Formula  Space group  System  Functional  Result
PdSbTe  P213  (100) surface, slab: large  the study of adsorption in BEEF-vdW (on RPBE's structures)  BEEF-vdW ensemble uncertainty in the O adsorption energy 0.25 eV; BEEF-vdW ensemble spread in ΔE_ads(CO) 0.14 eV; BEEF-vdW ensemble uncertainty in the adsorption energy difference between O and CO 0.21 eV
(001) AgTc2Ti3 surface  P4/mmm, No. 123  -  the study of adsorption in BEEF-vdW (on RPBE's structures)  BEEF-vdW ensemble uncertainty in the O adsorption energy 0.29 eV; BEEF-vdW ensemble spread in ΔE_ads(OOH) 0.32 eV; BEEF-vdW ensemble uncertainty in the adsorption energy difference between O and OOH 0.18 eV
Mg3Zr5  Pmm2  (001) surface  the study of adsorption in BEEF-vdW (on RPBE's structures)  BEEF-vdW ensemble uncertainty in the O adsorption energy 0.37 eV
(11-23) Ti3N2 surface  R-3c, No. 167  -  the study of adsorption in BEEF-vdW (on RPBE's structures)  BEEF-vdW ensemble uncertainty in the O adsorption energy 0.31 eV
(510) Ga3Fe7 surface  C2/m, No. 12  -  the study of adsorption in BEEF-vdW (on RPBE's structures)  BEEF-vdW ensemble uncertainty in the O adsorption energy 0.21 eV
(001) Pb3CoMn2 surface  Cmmm, No. 65  -  the study of adsorption in BEEF-vdW (on RPBE's structures)  BEEF-vdW ensemble uncertainty in the O adsorption energy 0.30 eV
(001) BiPbPd2 surface  Cm, No. 8  -  the study of adsorption in BEEF-vdW (on RPBE's structures)  BEEF-vdW ensemble uncertainty in the O adsorption energy 0.30 eV; BEEF-vdW ensemble spread in ΔE_ads(OOH) 0.34 eV; BEEF-vdW ensemble uncertainty in the adsorption energy difference between O and OOH 0.16 eV
(100) AlMn6Si surface  P4/mmm, No. 123  -  the study of adsorption in BEEF-vdW (on RPBE's structures)  BEEF-vdW ensemble uncertainty in the O adsorption energy 0.22 eV
(110) Co4Fe5 surface  I4/mmm, No. 139  -  the study of adsorption in BEEF-vdW (on RPBE's structures)  BEEF-vdW ensemble uncertainty in the O adsorption energy 0.21 eV
(11-20) Co2Fe5 surface  R-3m, No. 166  -  the study of adsorption in BEEF-vdW (on RPBE's structures)  BEEF-vdW ensemble uncertainty in the O adsorption energy 0.20 eV
(0001) ZrHf2N2 surface  R-3m, No. 166  slab: large  the study of adsorption in BEEF-vdW (on RPBE's structures)  BEEF-vdW ensemble uncertainty in the O adsorption energy 0.39 eV
(001) Mn2LaSi2 surface  I4/mmm, No. 139  -  the study of adsorption in BEEF-vdW (on RPBE's structures)  BEEF-vdW ensemble uncertainty in the O adsorption energy 0.33 eV; BEEF-vdW ensemble uncertainty in the N adsorption energy 0.31 eV; BEEF-vdW ensemble uncertainty in the adsorption energy difference between N and O 0.22 eV
FeB-type TiSi  Pnma  (210) surface  the study of adsorption in BEEF-vdW (on RPBE's structures)  BEEF-vdW ensemble uncertainty in the O adsorption energy 0.28 eV
(100) PtBiSe surface  P2_13, No. 198  -  the study of adsorption in BEEF-vdW (on RPBE's structures)  BEEF-vdW ensemble uncertainty in the O adsorption energy 0.34 eV; BEEF-vdW ensemble spread in ΔE_ads(OOH) 0.33 eV; BEEF-vdW ensemble uncertainty in the adsorption energy difference between O and OOH 0.30 eV
GaMoO2  P2/c  (100) surface  the study of adsorption in BEEF-vdW (on RPBE's structures)  BEEF-vdW ensemble uncertainty in the O adsorption energy 0.20 eV
Co10AlB3  Fm-3m  (111) surface  the study of adsorption in BEEF-vdW (on RPBE's structures)  BEEF-vdW ensemble uncertainty in the O adsorption energy 0.18 eV
(100-1) Al4Fe3Mn2 surface  C2/m, No. 12  slab: large  the study of adsorption in BEEF-vdW (on RPBE's structures)  BEEF-vdW ensemble uncertainty in the O adsorption energy 0.22 eV; BEEF-vdW ensemble spread in ΔE_ads(OOH) 0.37 eV; BEEF-vdW ensemble uncertainty in the adsorption energy difference between O and OOH 0.27 eV
(10-11) Pd3Se8 surface  R-3, No. 148  -  the study of adsorption in BEEF-vdW (on RPBE's structures)  BEEF-vdW ensemble uncertainty in the O adsorption energy 0.09 eV; BEEF-vdW ensemble spread in ΔE_ads(CO) 0.19 eV; BEEF-vdW ensemble uncertainty in the adsorption energy difference between O and CO 0.19 eV
C40 TaSi2  P6422  (11-21) surface  the study of adsorption in BEEF-vdW (on RPBE's structures)  BEEF-vdW ensemble uncertainty in the O adsorption energy 0.37 eV
(010) NiLa surface  Cmcm, No. 63  -  the study of adsorption in BEEF-vdW (on RPBE's structures)  BEEF-vdW ensemble uncertainty in the O adsorption energy 0.33 eV
(012) Co3FeB4 surface  Pm, No. 6  -  the study of adsorption in BEEF-vdW (on RPBE's structures)  BEEF-vdW ensemble uncertainty in the O adsorption energy 0.22 eV
(121) Sn4Ag4Lu3 surface  Immm, No. 71  -  the study of adsorption in BEEF-vdW (on RPBE's structures)  BEEF-vdW ensemble uncertainty in the O adsorption energy 0.44 eV; BEEF-vdW ensemble spread in ΔE_ads(OOH) 0.38 eV; BEEF-vdW ensemble uncertainty in the adsorption energy difference between O and OOH 0.26 eV
(0001) La2NCl surface  R-3m, No. 166  -  the study of adsorption in BEEF-vdW (on RPBE's structures)  BEEF-vdW ensemble uncertainty in the O adsorption energy 0.39 eV
(10-10) WC-type molybdenum monocarbide surface  -  -  the study of adsorption in BEEF-vdW (on RPBE's structures)  BEEF-vdW ensemble uncertainty in the O adsorption energy 0.18 eV; BEEF-vdW ensemble uncertainty in the N adsorption energy 0.24 eV; BEEF-vdW ensemble uncertainty in the adsorption energy difference between N and O 0.34 eV